IrRh2Pt12 (space group I4/m) by rSCAN => D(E) averaged from about 0.4 eV below to about 0.4 eV above E<sub>F</sub> 1.493 states/eV per atom
Sn<sub>3</sub>Ag<sub>2</sub>GeTe<sub>6</sub> (space group P-1), neutral Ge-on-Te antisite defect (next to 2 Ag, 1 Ge and 3 Sn), supercell size: 36 atoms by LDA => D(E) averaged from about 0.4 eV below to about 0.4 eV above E<sub>F</sub> 0.391 states/eV per atom
Zr2TiAl (space group Fm-3m), Ta substituting for Zr, 1 in 16 by GGA-PBEsol => D(E) averaged from about 0.4 eV below to about 0.4 eV above E<sub>F</sub> 1.215 states/eV per atom, spin polarization near the Fermi level 4.98 %, maximum site-projected spin moment 1.059 Bohr magnetons
AgAu<sub>2</sub> (space group Fddd), substitutional Cd on the Ag site, substituted fraction x = 1/8 by HISS => D(E) averaged from about 0.4 eV below to about 0.4 eV above E<sub>F</sub> 0.234 states/eV per atom
V<sub>2</sub>Mo<sub>2</sub>Se<sub>7</sub>Te (space group Cm), substitutional Sc on the vanadium site (next to 4 Se and 2 Te), substituted fraction x = 1/4 by r2SCAN+rVV10 => D(E) averaged from about 0.4 eV below to about 0.4 eV above E<sub>F</sub> 0.296 states/eV per atom, spin polarization near the Fermi level 40.17 %, cell spin magnetic moment 3.33 Bohr magnetons, maximum site-projected spin moment 1.400 Bohr magnetons
Sc<sub>2</sub>S (space group P6<sub>3</sub>mc) by vdW-DF3-opt1 => D(E) averaged from about 0.4 eV below to about 0.4 eV above E<sub>F</sub> 0.992 states/eV per atom
InCuPdRh (space group F-43m) by r2SCAN+SOC => D(E) averaged from about 0.4 eV below to about 0.4 eV above E<sub>F</sub> 0.320 states/eV per atom
La<sub>2</sub>Mg<sub>6</sub>Si<sub>3</sub> (space group P31m) by AM05 => D(E) averaged from about 0.4 eV below to about 0.4 eV above E<sub>F</sub> 0.236 states/eV per atom